formula	symmetry	system	functional	remark	result	lab value
DyCo3Si2	Imma	-	r²SCAN	-	heat of formation -0.6 eV per atom	-
PtCoAsO6	No. 149	-	r2SCAN+U	-	heat of formation -0.9 eV per atom	-
Pb3Sr9N2(0001)	No. 164	-	r²SCAN	-	specific surface energy 0.5 J m⁻²	-
Ni2GeSi	No. 11	-	r²SCAN	-	shear modulus 80 GPa; elastic modulus 206 GPa	-
Dy2CdTe4	Fd-3m	-	r2SCAN+rVV10	-	V/N 35 A^3/atom	-
Bi4Ti4Hf	No. 87	wavelength: 555, thickness: 200	PBEsol	-	minimum ħω_p over polarizations 2.13 eV; median-to-maximum ratio of the plasma frequencies along the three principal axes 0.81; R at 555 nm 48 %; LSPR quality factor −ε′/ε″ (λ = 555 nm) 0.00; CIE 1976 lightness (L*) 75; CIELAB red–green component 0.00	-
FeBaF4	No. 36	temperature: 300, grain: 20, mass of: Ba, mass: 65.4	Boltzmann equation in r2SCAN+U, with Ba's mass set to 65.4	-	average frequency-normalised phonon broadening at 300 K from Boltzmann transport in r2SCAN+U with a modified mass for one element 9.73 %	-
BiHgLi2	No. 216	-	r2SCAN+rVV10, from the Fermi surface	-	direction-averaged plasma frequency 4.65 eV	-
NaC10NF14(01-1)	No. 2	-	r²SCAN	-	specific surface energy 0.0 J m⁻²	-
Zn2Ag3SbO6	No. 167	plane: (0 0 1), donors: 10, acceptors: 10, bias: 0.3, permittivity: 2.01	HSE06 with spin-orbit coupling, on the junction's k-mesh	-	theoretical SOC-included band gap of the junction's host crystal 1.78 eV	-
Zn4MgCa	No. 216	-	r²SCAN	-	shear modulus 21 GPa; elastic modulus 57 GPa	-
Cs3Mo2O7Br	P63/mmc	-	r²SCAN	-	mass density 4.37 g/cm³; ΔE vs. competing phases -10 meV atom⁻¹; cohesive energy 4.88 eV per atom	-
Y5GeS4	I4/m	-	r²SCAN	-	plasma energy ħω_p (r2SCAN) 4.99 eV; line resistivity at 8 nm linewidth and 300 K (square cross-section, r2SCAN) 34.1 μΩ-cm; r2SCAN electron-phonon resistivity at 77 K in the Ziman approximation 3.25 μΩ-cm; Drude mean free time of electrons at 300 K from the r2SCAN functional 8.9 fs; phonon-limited temperature coefficient of resistivity α (r2SCAN, 300 K) 0.367 % per K; maximum-to-minimum directional resistivity ratio from the r²SCAN functional 1.08	-
Bi4O7(110)	No. 2	-	r²SCAN	-	specific surface energy 0.5 J m⁻²	-
SnPb2Au	No. 121	-	r2SCAN+rVV10	-	mass density 11.69 g/cm³; ΔE vs. competing phases 21 meV atom⁻¹; cohesive energy 3.42 eV per atom; N(E_F) 0.40 per eV per atom	-
rammelsbergite (NiAs2)	-	-	PBEsol	-	resistivity ρ at 300 K 16 μΩ-cm	-
AlYSe3	No. 6	-	MPB, on r2SCAN with the gap of HSE06	-	min. pitch of two adjacent waveguides operating at 1550 nm 1714 nm	-
SnMg2GeP4	No. 82	-	HSE06	-	theoretical band-gap energy 2.3 eV	-
CuLaOS	No. 129	-	HSE06	-	theoretical band-gap energy 3.0 eV	band gap = 3.1 eV (ZrCuSiAs type, direct)
SiS2	P21/c	-	r²SCAN	-	high-frequency dielectric constant ε_∞ (r2SCAN) 4.49	-
Bi2GeTe4	No. 166	-	rev-vdW-DF2	-	net magnetic moment μ 0.0 μ_B/atom	-
Cu4Ni2Sr3P6	No. 71	-	r²SCAN	-	heat of formation -0.7 eV per atom	-
Ta2Zn3O8	No. 15	-	HSE06, on the structure from r2SCAN, of the electrons alone, at long wavelengths	-	HSE06 birefringence 0.067; refractive index from the HSE06 hybrid functional 1.965	-
CuMg4La	No. 189	-	revTPSS	-	mass density 3.62 g/cm³; N(E_F) 0.71 per eV per atom	-
MnPbLi4O6	No. 15	-	r2SCAN+U	-	theoretical E_g (direct) 2.90 eV	-
Ga5Pt3Sc2	No. 36	-	r2SCAN with the coupling to phonons	-	linear specific heat coefficient at the r2SCAN level 14.63 mJ/(mol K²)	-
Hf2La2O7 pyrochlore	-	-	HSEsol, of the electrons alone, at long wavelengths	-	refr. index 2.027; birefringence magnitude 0.000	-
GaMnLaO5(201)	No. 55	-	r2SCAN+U	-	ionisation energy 5.5 eV	-
monoclinic VAg3O4	-	-	r2SCAN+rVV10, without spin-orbit coupling, at 300 K	-	m*_DOS,e 2.64 m_e; DOS effective mass m_d* for holes 2.45 m_e	-
Cu4Te5S	Pmmn	(010) surface	r²SCAN	-	work function 4.7 eV	-
Cd5Te4S	No. 160	-	HSE06+D3	-	V/N 32 A^3/atom	-
CuSi2P3(11-1)	No. 9	-	r²SCAN	may be polar	specific surface energy 1.0 J m⁻²	-